Task: estimate the vdW-DF result for tetragonal ordered In0.75Ga0.25Te (space group I422).
Answer: hole mass (harmonic mean over directions) 0.529 m_e